Ag2Co2AlGaO6 (Pmm2) (FM) was studied in PBE, where its formation energy per atom equals -1.08 eV/atom. Within SevenNet-0 (machine-learned potential), silver aluminum ditelluride (AgAlTe2) (P3m1) is found to have a formation energy per atom of -0.29 eV/atom. Within PBEsol, Pb2ScVO6 (Amm2) is found to have a formation energy per atom of -2.23 eV/atom. Within PBEsol, WNb2CN2 (C2) is found to have a formation energy per atom of -0.91 eV/atom.